DFT results

When C24H31BN9Tl in R3m is calculated with r²SCAN+rVV10, the first-order pressure coefficient of the electronic gap is -125 meV/GPa, the theoretical hydrostatic deformation potential of the gap (dE_g/dlnV) is 1.52 eV, the theoretical a_V (lowest direct gap) is 1.52 eV and the inverse volume compressibility is 12.2 GPa.